Calculated properties

Within rev-vdW-DF2, the reaction CCHCH2CCCHCHC* → CCH2CHC* + CCHCHC* on Ru(0001) precovered with 2.0 CN per nm² (1.02 nm² cell) (remark: this method missed its lab check on clean surfaces' barriers; close to its periodic image, so may depend on the cell's size) is found to have an activation energy from the adsorbed reactant of 0.87 eV, a reverse activation barrier from the separately adsorbed products of 1.33 eV and a change in transition-state energy from the clean surface, with both energies relative to the gas of 0.12 eV.

An O atom (bonded to 1 In, 1 Ga and 2 Zn at 1.84 to 2.35 Å) in amorphous phase of In-Ga-Zn-O with 1:1:4 cation stoichiometry (no defects, quench #4) was studied in LAK on r2SCAN geometries (remark: such values missed their lab check; a learned potential made the glass; the sign means little, as η is near 1), where its NQCC C_Q for ¹⁷O equals -2.09 MHz.